Formula & Case & Functional & Remark & Result \\
\hline
aqueous reaction CH3C(O)OOH + H13FSi9 (SMILES F[Si]12[SiH2][SiH]3[SiH2][SiH]([SiH2][SiH]1[SiH2]3)[SiH2]2) → CH3COOH + H13FOSi9 (SMILES F[Si]12O[SiH]3[SiH2][SiH]([SiH2][SiH]([SiH2]3)[SiH2]1)[SiH2]2) & 1 M in pure H2O, no dissociation, no explicit solvent waters & ωB97M-V/C-PCM//B3LYP-D4 & checked against only a few measurements & free-energy change ΔG from reactants to products at 25 °C -510.0 kJ/mol \\
reaction of HF with GeH(GeH$_3$)$_3$ in water to give GeF(GeH$_3$)$_3$ and H$_2$ & 1 M in pure H2O, no dissociation, no explicit solvent waters & ωB97M-V/SMD//B3LYP-D4 & checked against only a few measurements; the continuum hydrates HF too weakly & free-energy change ΔG from reactants to products at 25 °C -24.2 kJ/mol; electronic energy of reaction -18.2 kJ/mol \\
reaction of HOCl with GeH$_2$(GeH$_3$)$_2$ in water to give HCl and GeH(OH)(GeH$_3$)$_2$ & 1 M in pure H2O, no dissociation, no explicit solvent waters & DLPNO-CCSD(T)/CBS//B3LYP-D4 plus ωB97M-V/SMD solvation & checked against only a few measurements & free-energy change ΔG from reactants to products at 25 °C -270.2 kJ/mol \\
H$_3$PO$_4$(aq) + Si(OSiH$_3$)$_4$(aq) → Si(OSiH$_3$)$_3$(OP(O)(OH)$_2$)(aq) + SiH$_3$(OH)(aq) & 1 M in pure H2O, no dissociation, no explicit solvent waters & ωB97M-V/C-PCM//B3LYP-D4 & checked against only a few measurements & free-energy change ΔG from reactants to products at 25 °C 19.3 kJ/mol \\
reaction of HF with GeF$_2$(SiH$_3$)$_2$ in water to give GeF$_3$(SiH$_3$) and SiH$_4$ & 1 M in pure H2O, no dissociation, no explicit solvent waters & PBE0-D3(BJ)/SMD//B3LYP-D4 & checked against only a few measurements; the continuum hydrates HF too weakly & free-energy change ΔG from reactants to products at 25 °C -41.5 kJ/mol \\
reaction of H$_2$O with InCl$_2$(PH$_2$)(H$_2$O) in water to give PH$_3$ and InCl$_2$(OH)(H$_2$O) & 1 M in pure H2O, no dissociation, no explicit solvent waters & ωB97M-V/SMD//B3LYP-D4 & checked against only a few measurements & free-energy change ΔG from reactants to products at 25 °C 31.1 kJ/mol; electronic energy of reaction 47.7 kJ/mol \\
the aqueous reaction H2O + Si(OH)3(NHSi(OH)3) → Si(OH)3(NH2) + Si(OH)4 & undissociated molecules at 1 mol/L in pure water, no explicit solvent & PBE0-D3(BJ)/SMD//B3LYP-D4 & checked against only a few measurements & free-energy change ΔG from reactants to products at 25 °C -37.3 kJ/mol \\
reaction of HCl with Ge(OH)$_3$(SGeH$_3$) in water to give GeCl(OH)$_3$ and SH(GeH$_3$) & 1 M in pure H2O, no dissociation, no explicit solvent waters & ωB97M-V/C-PCM//B3LYP-D4 & checked against only a few measurements & free-energy change ΔG from reactants to products at 25 °C -23.6 kJ/mol \\
reaction of H$_2$O with Ge(GeH$_3$)(OGeH$_3$)$_3$ in water to give GeH$_4$ and Ge(OH)(OGeH$_3$)$_3$ & 1 M in pure H2O, no dissociation, no explicit solvent waters & LC-ωPBE-D3(BJ)/SMD//B3LYP-D4 & checked against only a few measurements & free-energy change ΔG from reactants to products at 25 °C -11.1 kJ/mol \\
the aqueous reaction H2O + SiH3Br → HBr + SiH3(OH) & undissociated molecules at 1 mol/L in pure water, no explicit solvent & r2SCAN-D4/SMD//B3LYP-D4 & checked against only a few measurements & free-energy change ΔG from reactants to products at 25 °C 4.6 kJ/mol \\
H$_3$PO$_4$(aq) + SiF(OH)$_2$(OSiF$_3$)(aq) → SiF$_3$(OP(O)(OH)$_2$)(aq) + SiF(OH)$_3$(aq) & 1 M in pure H2O, no dissociation, no explicit solvent waters & ωB97M-V/SMD//B3LYP-D4 & checked against only a few measurements & free-energy change ΔG from reactants to products at 25 °C 20.1 kJ/mol; electronic energy of reaction 21.8 kJ/mol \\
reaction of HF with SiH$_2$(SiH$_3$)$_2$ in water to give SiHF(SiH$_3$)$_2$ and H$_2$ & 1 M in pure H2O, no dissociation, no explicit solvent waters & ωB97M-V/SMD//B3LYP-D4 & checked against only a few measurements; the continuum hydrates HF too weakly & free-energy change ΔG from reactants to products at 25 °C -73.3 kJ/mol; electronic energy of reaction -69.1 kJ/mol \\